Computed values

Compound; Symmetry; Method; Result
Nb2WRh9; P4/mmm; DFT (r2SCAN); "nearest-neighbour Rh–Rh distance 2.69 Å; closest W–Rh contact distance 2.69 Å; closest Nb–Rh contact distance 2.72 Å"
La3Ag3Ga; No. 12; DFT (r2SCAN); "closest Ag–Ga contact distance 2.64 Å; nearest-neighbour Ag–Ag distance 2.85 Å; closest La–Ag contact distance 3.17 Å"
CaNi2Ga2; No. 139; DFT (r2SCAN); "closest Ni–Ga contact distance 2.36 Å; closest Ca–Ga contact distance 3.13 Å"
BaSr2AsN; No. 123; r2SCAN+rVV10; "closest Sr–N contact distance 2.55 Å; closest Ba–N contact distance 2.67 Å; closest Ba–As contact distance 3.61 Å"
Ta2CoRh5; No. 55; DFT (r2SCAN); "closest Co–Rh contact distance 2.65 Å; closest Ta–Rh contact distance 2.67 Å"
EuGaAl3; No. 107; DFT (r2SCAN); "closest Ga–Al contact distance 2.50 Å; closest Eu–Ga contact distance 3.28 Å"
TaCoRh2; No. 123; DFT (r2SCAN); "closest Co–Rh contact distance 2.68 Å; closest Ta–Rh contact distance 2.68 Å"
SrAu6Zn6; No. 71; DFT (r2SCAN); "nearest-neighbour Zn–Zn distance 2.61 Å; closest Au–Zn contact distance 2.67 Å; closest Sr–Au contact distance 3.07 Å"
Ru2MnGe; No. 123; DFT (r2SCAN); "closest Ru–Ge contact distance 2.59 Å; closest Ru–Mn contact distance 2.59 Å"
ordered Ti2Ga2.5Al0.5; No. 83; DFT (r2SCAN); "nearest-neighbour Ga–Ga distance 2.66 Å; closest Ti–Al contact distance 2.66 Å"
MnCu8; No. 139; DFT (r2SCAN); "nearest-neighbour Cu–Cu distance 2.52 Å; closest Mn–Cu contact distance 2.58 Å"
Sr8PdPt2; No. 12; DFT (r2SCAN); "closest Sr–Pd contact distance 2.97 Å; closest Sr–Pt contact distance 3.05 Å"
C16H20CoN14; P-1; r2SCAN+rVV10; "closest N–H contact distance 1.02 Å; closest C–H contact distance 1.09 Å; closest C–N contact distance 1.17 Å; closest Co–N contact distance 2.06 Å"
Cd2PtO4; No. 55; DFT (r2SCAN); "closest Pt–O contact distance 2.02 Å; closest Cd–O contact distance 2.31 Å"
C16H10Fe4O12S4; No. 2; r2SCAN+rVV10; "closest H–C contact distance 1.09 Å; closest C–O contact distance 1.14 Å; closest Fe–C contact distance 1.76 Å; closest C–S contact distance 1.83 Å; nearest-neighbour S–S distance 2.12 Å"
Cs4PaNp3S12; Im-3m; r2SCAN+rVV10; "closest Np–S contact distance 2.61 Å; closest Pa–S contact distance 2.62 Å; closest Cs–S contact distance 3.70 Å"
C32H28N4NiO8; No. 2; r2SCAN+rVV10; closest Ni–O contact distance 2.05 Å
Ca3CuGa3Sn2; No. 189; DFT (r2SCAN); "closest Cu–Ga contact distance 2.75 Å; closest Ga–Sn contact distance 2.91 Å; closest Ca–Cu contact distance 2.92 Å"
NbVO4; No. 14; r2SCAN+U; "closest Nb–O contact distance 1.85 Å; closest V–O contact distance 1.93 Å"
BaEu6H2Si3B6O26; No. 183; DFT (r2SCAN); "closest H–O contact distance 0.97 Å; closest B–O contact distance 1.41 Å; closest Si–O contact distance 1.62 Å; closest Eu–O contact distance 2.35 Å; closest Ba–O contact distance 2.94 Å"
Mg6Sn2Si; No. 71; DFT (r2SCAN); "closest Mg–Si contact distance 2.76 Å; closest Mg–Sn contact distance 2.90 Å"
CaMg3Zn3; No. 11; DFT (r2SCAN); "nearest-neighbour Zn–Zn distance 2.55 Å; closest Mg–Zn contact distance 2.70 Å; closest Ca–Zn contact distance 3.01 Å"
Sc4In3Ge; No. 25; DFT (r2SCAN); "closest In–Ge contact distance 2.76 Å; closest Sc–Ge contact distance 2.80 Å; nearest-neighbour In–In distance 2.84 Å; closest Sc–In contact distance 2.92 Å"
BaGa2SnS6; No. 15; r2SCAN+rVV10; "closest Ga–S contact distance 2.23 Å; closest Sn–S contact distance 2.52 Å; closest Ba–S contact distance 3.14 Å"